We ran hybrid DFT (HSE06) on a neutral missing indium atom (site 3 of 4) in scandium indium gallium nitride ScIn4GaN6 (Cm) (36-atom cell) (remark: doubtful: the cell's symmetry or starting geometry may have kept it from a lower structure) and found that its theoretical widest gap near the Fermi level is 0.458 eV and its theoretical gap between filled and empty levels is 0.458 eV.